DFT results

Σ83 (119)[1-10] symmetric tilt grain boundary in rock-salt MgO by DFT-PBEsol (remark: from thin grains and few k-points, so it can be tenths of an eV off; the two grains' band edges are offset, which narrows the gap) → highest occupied level vs. bulk VBM 0.46 eV, lowest unoccupied level measured from the bulk CBM -0.98 eV
the Σ31 (651)[-111] symmetric tilt grain boundary in diamond-cubic Si by DFT-r2SCAN (remark: from thin grains and few k-points, so it can be tenths of an eV off; may depend on the cell's size) → highest occupied level vs. bulk VBM -0.04 eV, lowest unoccupied level measured from the bulk CBM 0.18 eV
(-101) twin boundary in m-HfO2 by DFT-r2SCAN (remark: from thin grains and few k-points, so it can be tenths of an eV off) → highest occupied level vs. bulk VBM 0.06 eV, lowest unoccupied level measured from the bulk CBM 0.01 eV
Σ5 (210)[001] symmetric tilt grain boundary in rutile SnO2 by DFT-PBEsol (remark: from thin grains and few k-points, so it can be tenths of an eV off; the two grains' band edges are offset, which narrows the gap; may depend on the cell's size) → highest occupied level vs. bulk VBM -0.03 eV, lowest unoccupied level measured from the bulk CBM -0.04 eV
the Σ9 (771)/(-5-57)[1-10] asymmetric tilt grain boundary in diamond-cubic C by DFT-r2SCAN (remark: from thin grains and few k-points, so it can be tenths of an eV off; the two grains' band edges are offset, which narrows the gap; a lower structure may exist) → highest occupied level vs. bulk VBM -0.32 eV, lowest unoccupied level measured from the bulk CBM -2.13 eV
(011) twin boundary in m-ZrO2 by DFT-r2SCAN (remark: from thin grains and few k-points, so it can be tenths of an eV off; the two grains' band edges are offset, which narrows the gap; may depend on the cell's size) → highest occupied level vs. bulk VBM 0.07 eV, lowest unoccupied level measured from the bulk CBM 0.18 eV
rutile TiO2 STGB with boundary plane (102) and tilt axis [010] by DFT-PBEsol (remark: from thin grains and few k-points, so it can be tenths of an eV off; may depend on the cell's size) → highest occupied level vs. bulk VBM -0.08 eV, lowest unoccupied level measured from the bulk CBM 0.10 eV
the Σ3 (11-1)/(-1-15)[1-10] asymmetric tilt grain boundary in diamond-cubic Ge by DFT-r2SCAN (remark: from thin grains and few k-points, so it can be tenths of an eV off; may depend on the cell's size) → highest occupied level vs. bulk VBM -0.17 eV, lowest unoccupied level measured from the bulk CBM -0.01 eV